Computed values

compound & case & method & remark & κ_lat perpendicular to c at 300 K [W m-1 K-1] & c-axis lattice thermal conductivity κ_L at 300 K [W m-1 K-1] \\
\hline
β-Si3N4 & niobium dopant on a silicon site (NbSi), +1 charge state, 1 × 10²⁰ defects per cm³, excluding phonon scattering by free carriers & PBEsol (partly with r2SCAN force constants) + T-matrix and Boltzmann transport & the same calculation in r2SCAN missed its lab check on dopants that give free carriers; the defect's scattering is probably a little low; may not be converged in the phonon mesh; this method makes the pure crystal's conductivity far too high & 49.5 & 93.2 \\